- rhombohedral bismuth triselenide (R$\bar{3}$m, No. 166), point defect $\mathrm{Mg_{Bi}}$: DD-RSH-CAM shortest Mg–Se bond length, q = -1 2.71 Å, Mg off-site displacement, q = -1 0.12 Å